r²SCAN predicts that Sb on N's site at the I2 stacking fault on (0001) in AlN (P63mc) (charge 0) (remark: not checked against measurements) has a segregation energy at the site closest to the fault plane (negative = bound) of -0.426 eV and a Δγ per 1% of sites (dilute random solution estimate) of 1.0 mJ/m².
r²SCAN gives an O atom (bonded to 2 In and 2 Zn at 2.01 to 2.26 Å) in amorphous oxide of In and Zn in the atomic ratio 1:2 (defect-free, melt-quenched sample 2) (remark: such values missed their lab check; a learned potential made the glass) a ¹⁷O quadrupolar coupling constant C_Q of 2.19 MHz and an EFG asymmetry parameter η of 0.30.
PBE0-D3(BJ)//ωB97X-D3(BJ) predicts that the gas-phase ion-pair formation e⁻ + SeH(SMe) → SeH⁻ + SMe⁺ + e⁻ (remark: not checked against measurements) has a thermodynamic energy threshold E_thr at 0 K of 9.39 eV.
r2SCAN+rVV10 predicts that the ligand transfer F* + SiHCl(CH3)2 → H* + SiFCl(CH3)2, which hands H to a top Al atom (originally bonded to 3 O and 3 F) on F-terminated α-Al2O3(0001) (15.3 F/nm²) (surface unit cell of 1.37 nm²) (remark: not checked against measurements) has a reactant adsorption energy before reaction (negative means binding) of -0.29 eV, an E_rxn, isolated reactants to isolated products of 0.74 eV, an energy of reaction from the isolated reactants to the adsorbed products, without desorption of 0.39 eV and a ΔE_des of the gaseous product of 0.35 eV.
r2SCAN+rVV10 gives the band of the Si-N stretch of NH2 bonded to Si (mixed with the motion of the slab's own bonds; 3 modes per cell) at the reacting site before the step N-H* + Hf(NEtMe)4 → N-Hf(NEtMe)3* + HNEtMe on β-phase Si3N4 (0001) surface with areal densities of 6.0 NH2/nm² and 6.0 NH/nm² (1.5 nm² supercell) (remark: such values missed their lab check in r2SCAN+rVV10) an intensity-weighted band centre (harmonic) of 832 cm^-1 and a harmonic wavenumber ν̃ of the deuterated analogue (D instead of H) of 789 cm^-1.
r2SCAN+rVV10 gives the band of the rock of SiH2 bonded to two Si (mixed with the wag of H bonded to two Si; motion of the slab's own bonds; one mode per cell) at the reacting site after the step Si2H6(g) → Si2H5* + H* (at the two atoms of one dimer (bare Si and bare Si)) on bare Si(001) slab with the (2×1) reconstruction (2.4 nm² supercell) (remark: the product may have lower forms) a harmonic normal-mode frequency of 489 cm^-1.
B2GP-PLYP-D3(BJ)//ωB97X-D3(BJ) gives the gas-phase dissociative ionization e⁻ + Si(SiH3) → Si + SiH3⁺ + 2 e⁻ (remark: not checked against measurements) a thermodynamic energy threshold E_thr at 0 K of 10.47 eV.
r²SCAN gives the F-for-O substitution in amorphous In-Ga oxide with 1 In to every 1 Ga (O position with first-shell In at 2.05, 2.06, 2.09 Å in the undefected host, EF at the CB minimum, (1/2)F2 and (1/2)O2 as energy references) (remark: a learned potential made the glass; not checked against measurements; one site in one model; the ion has left its site, so it's more like an interstitial near a neutral vacancy) a formation energy in charge state -1 of 0.48 eV.
transition-state theory on r2SCAN+rVV10 gives the reaction BuPO3H2 → O2P(OH)Bu* + H* (by O-H scission; BuPO3H2 = butylphosphonic acid) on clean C54-TiSi2(001) (A = 1.57 nm², P = 10 Pa) (remark: this method missed its lab check on sticking probabilities; other bonds change too; the slab has a lower form) a common logarithm of the rate coefficient for the reverse process (per second) at 250 °C of 7.9.
DD-RSH-CAM predicts that a Be atom occupying a Si lattice site in sinoite (disilicon dinitride oxide) (remark: this charge state isn't settled) has a minimum Be–O interatomic distance in charge state -1 of 1.55 Å, an off-centre displacement of the Be atom at charge -1 of 0.12 Å, a minimum Be–O interatomic distance in charge state -2 of 1.58 Å and an off-centre displacement of the Be atom at charge -2 of 0.03 Å.
PBEsol + non-self-consistent spin-orbit coupling on rescaled r2SCAN geometries gives a suspended (100)-oriented film, 0.52 nm in thickness, of tantalum arsenide (TaAs) (I4_1md) (3 monolayers, 300 K, transport along [001]) (remark: not checked against measurements; very sensitive to the Fermi level) a ballistic conductance per unit width at E − EF = -0.2 eV of 1.52 G₀/nm, a ballistic conductance per unit width at E − EF = -0.1 eV of 1.51 G₀/nm, a ballistic conductance per unit width at E − EF = +0.1 eV of 1.43 G₀/nm and a ballistic conductance per unit width at E − EF = +0.2 eV of 1.55 G₀/nm.
PBEsol on r2SCAN+rVV10 geometries predicts that RP Ba2HfO4 ((001) thin film, -2% in-plane biaxial strain, I4/mmm, ideal Ruddlesden-Popper setting with a ≤ b) (remark: this method missed its lab check) has an aa component of the electronic dielectric tensor of 4.45, an ε^∞_bb of 4.45 and a clamped-ion dielectric constant in the c direction of 4.50.
optB88-vdW//r2SCAN+rVV10 gives the reaction O-H* + Mo(NtBu)2(NMe2)2 → O-Mo(NtBu)2(NMe2)* + HNMe2 (Mo(NtBu)2(NMe2)2 = bis(tert-butylimido)bis(dimethylamido)molybdenum) on hydroxylated m-ZrO2(-111) with 4.5 bridging OH/nm² (1.33 nm² surface unit cell) (remark: r2SCAN+rVV10 missed its lab check on barriers; a lower path may exist) a transition-state energy relative to the separated reactants of -1.55 eV.
B2GP-PLYP-D3(BJ)//ωB97X-D3(BJ) predicts that dissociative ionization of gaseous B(CF3) to B + CF3⁺ + 2 e⁻ by electron impact (remark: not checked against measurements) has a thermodynamic energy threshold E_thr at 0 K of 12.29 eV.
RPBE//rev-vdW-DF2 gives AlH adsorbed on the Ir (111) facet (remark: the same calculation in rev-vdW-DF2 missed its lab check) a formation energy referenced to solid aluminum and H2 gas of -1.41 eV.
a collision-limit estimate on PBE0-D3(BJ) gives the gas-phase reaction Zr(SiH3)4 → Zr(SiH3)3 + SiH3 (remark: not checked against measurements) a log10 of an upper bound on the high-pressure rate constant in s⁻¹ at 200 °C of -6.7, a log10 of an upper bound on the high-pressure rate constant in s⁻¹ at 300 °C of -2.4 and a log10 of an upper bound on the high-pressure rate constant in s⁻¹ at 400 °C of 0.6.
binary-encounter-Bethe (BEB) theory on Hartree-Fock orbitals with an ωB97M-V threshold predicts that gaseous ReOCl2 (name: dichlorooxorhenium) (remark: not checked against measurements; Hartree-Fock's electronic state may differ from DFT's) has a maximum total ionisation cross section by electron impact of 11.2 Å² and an electron energy at the ionization cross section maximum of 79 eV.
PBE0-D3(BJ)//ωB97X-D3(BJ) predicts that dissociative ionization of gaseous AlHF2 into AlHF + F⁺ + 2 e⁻ by electron impact (remark: not checked against measurements) has a thermodynamic energy threshold E_thr at 0 K of 23.93 eV.
transition-state theory on optB88-vdW//r2SCAN+rVV10 gives the reaction MoCl5 → MoCl4* + Cl* at a full inhibitor layer of C6H6 (bound by C6H6 → C6H5* + ½ H2; 2.6 per nm²) on clean (110) facet of Mo (A = 1.54 nm², P = 10 Pa) (remark: not checked against measurements; an upper limit; the inhibitors move aside, over an unknown barrier; with estimated vibrations) a log10 of the reaction probability at 400 °C of 0.0.
LDA predicts that a coherent rutile TiO2/HfO2 multilayer with periodic (001) stacking (1 and 1 cation planes in turn, stress-free, space group Cmm2, the ideal rutile cell's axes a ≤ b) (remark: the same calculation in PBEsol on the r2SCAN+rVV10 structure missed its lab check) has an aa component of the electronic dielectric tensor of 5.69, an ε^∞_bb of 5.69 and a clamped-ion dielectric constant in the c direction of 6.10.
r2SCAN + defect scattering theory gives a Hf vacancy defect in dihafnium silicide (Hf2Si) (I4/mcm) (remark: not checked against measurements) a Δρ0,avg/c in the dilute limit of 97.9 μΩ cm per at.%, a dilute-limit defect resistivity per at.% for current along a of 129 μΩ cm per at.% and a c-axis residual resistivity per atomic percent in the dilute limit of 35.6 μΩ cm per at.%.
r²SCAN predicts that a Zn atom (bonded to 4 O; 3.65 Å from the defect) at interstitial H (charge +1; as a hydroxyl; nearest metals In at 2.5 Å, In at 2.7 Å, In at 2.7 Å, In at 2.7 Å and Zn at 2.7 Å) in amorphous In-Ga-Zn-O (In:Ga:Zn = 2:2:1) (remark: not checked against measurements; a learned potential made the glass; includes a lasting rearrangement of the glass; without the cell's charged background, about 0.2 eV higher per unit of positive charge; with the core hole its sign may differ) has an initial-state Zn 1s binding energy relative to the average for zinc in the defect-free film of 0.06 eV and an initial-state Zn 1s core-level binding energy shift relative to the same atom in the defect-free structure of 0.11 eV.
ωB97M-V//ωB97X-D3(BJ) gives the dissociation of Si(CF3)Cl2⁺ into SiCl2 and CF3⁺ in the gas phase (remark: not checked against measurements) a dissociation energy D_0 of 2.40 eV.
B2GP-PLYP-D3(BJ)//ωB97X-D3(BJ) predicts that the gas-phase ion-pair formation e⁻ + AlMe3(SMe2) → AlMe2(SMe2)⁺ + CH3⁻ + e⁻ (remark: not checked against measurements) has a thermodynamic energy threshold E_thr at 0 K of 8.44 eV.
r2SCAN with HSE06 band edges gives a Fe atom occupying a Ti lattice site in cubic STO (remark: less sure for a partly filled d or f shell; the host's gap is unsure; this method missed its lab check) a (1-/1+) defect level above the top of the valence band of 1.43 eV, a (1-/1+) defect level below the bottom of the conduction band of 1.90 eV, a (2-/1-) defect level above the top of the valence band of 2.83 eV and a (2-/1-) defect level below the bottom of the conduction band of 0.50 eV.
r2SCAN on r2SCAN+rVV10 geometries gives reacted HNEtMe (turned into C3H10N (with H from the slab, with no bond to the surface)) on amorphous SiO2 with 4.1 OH per nm² (coverage 0.69 per nm²) (remark: one small patch, and a learned potential made the glass; the surface is metastable, as it has a lower form; other products may be lower) a vacuum level (VL) shift due to the adsorbate, referenced to the adsorbate-free surface of -0.49 eV.
r2SCAN+rVV10 gives the reaction O-H* + HfI4 → O-HfI3* + HI at a full inhibitor layer of (dimethylamino)trimethylsilane (bound by SiMe3(NMe2) + H* → SiC3H9* + C2H7N; 2.5 per nm²) on a-HfO2 with an OH site density of 6.7 sites/nm² (1.19 nm² surface unit cell) (remark: not checked against measurements; one patch of a glass that a learned potential made) a transition-state energy relative to the separated reactants of 0.51 eV, an ETS − EIS, with the adsorbed state as initial state (IS) of 1.45 eV, an ETS(inhibited) − ETS(uninhibited), each at its best site of 2.65 eV, a ΔE_rxn (separated reactants → adsorbed products) of -0.87 eV and a ΔE, separated reactants → separated products of -0.54 eV.
GGA-PBEsol gives rock salt GaN with Be on 2.08% of the cation sites and O on 2.08% of the anion sites (stress-free, one quasi-random Ga47BeN47O cell) (remark: not checked against measurements) a unit-cell parameter a of 4.218 Å.
HSE06 + Boltzmann transport with a constant mean free path gives LuRuB2 (lutetium ruthenium boride) (Pnma) (at the r2SCAN equilibrium geometry, lattice constants ordered b < a < c) (remark: the same calculation in r2SCAN missed its lab check) a Hall carrier concentration nH at 295 K (from the magnitude of the mean RH) of 1.12 ×10²² cm⁻³ and a μH/λ at 295 K (mean free path λ in nm) of 2.19 cm² V⁻¹ s⁻¹.
ωB97M-V/SMD//B3LYP-D4 with 12 explicit outer waters predicts that the complexation equilibrium [Cu(H2O)6]²⁺ + HPO4²⁻ ⇌ [Cu(HPO4)(H2O)4] + 2 H2O in water (ligand, in any protonation state: phosphate) (remark: this method missed its lab check; the method's mean absolute error on like measurements is 1.8 log units) has a log K for binding at 25 °C of 6.8 and a ΔrG° at 25 °C of -38.7 kJ/mol.
RPBE on r2SCAN geometries predicts that Au diffusion by exchange with a vacancy in hafnium mononitride (HfN) (Fm-3m) (occupying the N lattice site, associated with a missing N atom) (remark: not checked against measurements) has a solute–vacancy binding energy (positive = attractive) of 0.15 eV.
HSE06+rVV10 on r2SCAN+rVV10 geometries predicts that one K atom on a freestanding ML h-BN membrane with a single N-site vacancy (V_N) (remark: the same calculation in r2SCAN+rVV10 missed its lab check) has an E_ads at the most favorable site, referenced to the isolated atom, positive for binding of 1.16 eV, an ETS − E_free atom for penetration through the sheet of 6.56 eV, an energy of the lowest-energy site referenced to the adatom on the pristine sheet of -0.97 eV and an energy change from an adatom on the pristine sheet to the transition state for crossing the sheet of 6.75 eV.